{"formula": "CrMoNb₆", "sg": "#139", "case": "Cr-site Cu, sublattice concentration 1/4", "xc": "HSE03", "DOS within ~0.4 eV of EF [states/eV per atom]": 0.879}
{"formula": "AlPt₂", "sg": "#62", "xc": "PBEsol", "DOS within ~0.4 eV of EF [states/eV per atom]": 0.369}
{"formula": "GaMg₁₄Zn", "sg": "#187", "xc": "r2SCAN+SOC", "DOS within ~0.4 eV of EF [states/eV per atom]": 0.340}
{"formula": "C₂TaV", "sg": "#143", "case": "Ta-site Mo (site 3 of 3), sublattice concentration 1/9", "xc": "HSE12s+SOC", "DOS within ~0.4 eV of EF [states/eV per atom]": 0.348}
{"formula": "Bi₃Ga₂Mg₃", "sg": "#69", "xc": "AM05", "remark": "doubtful", "DOS within ~0.4 eV of EF [states/eV per atom]": 0.373}
{"formula": "orthorhombic Co₂Si", "xc": "GAM", "DOS within ~0.4 eV of EF [states/eV per atom]": 0.938, "spin polarization near the Fermi level [%]": -50.46, "largest atomic spin magnetic moment [μ_B]": 1.018}
{"formula": "Ge₄IrRh", "sg": "#141", "xc": "r2SCAN+SOC", "DOS within ~0.4 eV of EF [states/eV per atom]": 0.394}
{"formula": "L21 AlCo₂Fe", "case": "Co-site Ag, doped with 12.5% silver", "xc": "r²SCAN", "DOS within ~0.4 eV of EF [states/eV per atom]": 0.264, "net spin magnetic moment per cell [μ_B]": 21.78, "largest atomic spin magnetic moment [μ_B]": 3.080}
{"formula": "Cu₈PtTi₂", "sg": "#12", "xc": "PBEsol", "DOS within ~0.4 eV of EF [states/eV per atom]": 0.642, "spin polarization near the Fermi level [%]": 3.66, "largest atomic spin magnetic moment [μ_B]": 0.229, "E_mix (ref. Cu₈Ti₃ and Cu₈Pt₃, both C2/m) [meV/atom]": -0.765}
{"formula": "Al₄LaSc₅", "sg": "#123", "case": "La-site Ba, sublattice concentration 1/4", "xc": "r2SCAN+SOC", "DOS within ~0.4 eV of EF [states/eV per atom]": 0.624}
{"formula": "Co₉Ir₅", "sg": "#156", "case": "Co-site Mn (site 2 of 9), doped with 3.7% manganese", "xc": "r²SCAN", "DOS within ~0.4 eV of EF [states/eV per atom]": 0.907, "spin polarization near the Fermi level [%]": -25.83, "net spin magnetic moment per cell [μ_B]": 58.24, "largest atomic spin magnetic moment [μ_B]": 3.210}
{"formula": "Sc4Ga2CN", "sg": "P-3m1", "case": "neutral N vacancy, 32-atom cell", "xc": "HSE06", "DOS within ~0.4 eV of EF [states/eV per atom]": 0.306}